B3LYP-D4/C-PCM with 12 explicit outer waters gives aqueous [B(C2H4NO2)(C2H5NO2)(OH)2] (tetrahedral, singlet, ligand bound by 1 amine N and 1 carboxyl O, protonated at amine N; ligand, in any protonation state: glycinate) a mean bond length from B to the ligand's carboxyl O of 1.527 Å, a mean bond length from B to the ligand's amine N of 1.612 Å, a mean bond length from B to hydroxide of 1.429 Å, a number of hydrogen bonds donated to the outer waters of 4 and a number of hydrogen bonds accepted from the outer waters of 4.